Calculated properties

With DFT (PBEsol), we obtain for NaSbSe2 (space group R-3m) a formation energy per atom of -0.63 eV atom⁻¹.

With mBEEF, we obtain for TiSnTe4 (space group Cmc21) (remark: doubtful: it includes the strain energy of another functional's geometry) a formation energy per atom of -0.42 eV atom⁻¹.

With SevenNet-l3i5 (machine-learned potential), we obtain for UAgAl (space group P63/mmc) a formation energy per atom of 0.00 eV atom⁻¹.

Calculations on BaAgZn6 (space group P4/mmm) with hybrid DFT (HSE06) (remark: doubtful: it includes the strain energy of another functional's geometry) yield a formation energy per atom of -0.06 eV atom⁻¹.

With DFT (LDA), we obtain for Ge5MgSe4Te2 (space group Pmm2) a formation energy per atom of -0.18 eV atom⁻¹.

Calculations on In4STe5 (space group C2/m) with DFT (PBEsol) yield a formation energy per atom of -0.24 eV atom⁻¹.

Calculations on Ru4Ni5 (space group I4/mmm) with DFT (PBEsol) yield a formation energy per atom of 0.12 eV atom⁻¹.

With hybrid DFT (HSE06), we obtain for TaIrSi (space group Pnma) a formation energy per atom of -1.00 eV atom⁻¹.

With RPA@r2SCAN, we obtain for Ba2GaSbO6 (space group Fm-3m) a formation energy per atom of -2.47 eV atom⁻¹.

Calculations on C16H10CdN4S4 (space group C2) with rVV10 yield a formation energy per atom of -0.04 eV atom⁻¹.

Calculations on Cd2Zn8Se3STe6 (space group Pm) with DFT (PBEsol) yield a formation energy per atom of -0.46 eV atom⁻¹.

With RPA@r2SCAN, we obtain for MnAl2Si (space group P63/mmc) (remark: doubtful: it includes the strain energy of another functional's geometry) a formation energy per atom of -0.25 eV atom⁻¹.

Calculations on ZrIrAs (space group P4/nmm) with DFT (PBEsol) yield a formation energy per atom of -0.50 eV atom⁻¹.

Calculations on Zr2BAs (space group Cmcm) with DFT (LDA) (remark: doubtful: it includes the strain energy of another functional's geometry) yield a formation energy per atom of -0.87 eV atom⁻¹.

With LDA+SOC, we obtain for Sb4TeSe3Br4 (space group P3m1) (remark: doubtful: it includes the strain energy of another functional's geometry) a formation energy per atom of -0.51 eV atom⁻¹.

With DFT (r2SCAN), we obtain for YFe2Al2 (space group I4/mmm) a formation energy per atom of -0.11 eV atom⁻¹.